Crystal  Symmetry  Method  Calculated lowest direct bandgap [eV]  mh* (harmonic average over directions) [m0]
Al₅In₂As₄Sb₃  R3m  HSE06  0.352  0.199
Ga₂In₅P₇  I-4m2  HSE06  1.567  0.205